Computed values

r2SCAN meta-GGA run on amorphous InGaZnO4, Ga atom (bonded to 4 O; 3.43 Å from the defect) at an O vacancy (charge +2; the missing O was bonded to 1 In, 1 Ga and 2 Zn; nearest metals Zn at 1.9 Å, Ga at 2.4 Å, Zn at 2.5 Å, In at 2.6 Å and Ga at 3.4 Å) (remark: such values missed their lab check; a learned potential made the glass; includes a lasting rearrangement of the glass) finished: nuclear quadrupole coupling constant C_Q of ⁷¹Ga = -16.5 MHz, electric-field-gradient (EFG) asymmetry η = 0.51